Within GGA-PBEsol, Ba<sub>3</sub>Sr<sub>3</sub>As<sub>2</sub>PBr<sub>3</sub> [#8] (+3.6% equibiaxial strain in (010), other strain components zero) is found to have a calculated energy gap of 1.32 eV.